First-principles data

According to GAM, CuHg2GaSe2S2 in Cm, No. 8 (2/2 superlattice) has a ΔE_f of -0.21 eV per atom.

At the DFT-HSE06 level, ZrTiSi in P4/nmm, No. 129 (1/1 superlattice) shows a N(E) within ~0.4 eV of E_F of 0.640 states/eV per atom, a VRH shear modulus G of 46.70 GPa, an E_Hill of 124.2 GPa, an elastic constant C11 of 141.0 GPa, an elastic constant C12 of 110.8 GPa and an elastic constant C13 of 79.93 GPa.